| Compound | Space group | System | Functional | Linear thermal expansion coefficient at 300 K from molecular dynamics with a universal interatomic potential [10⁻⁶/K] |
|---|---|---|---|---|
| LiYF4 | I41/a | temperature: 1200 | PET-MAD, by classical dynamics at 300 K | 17.1 |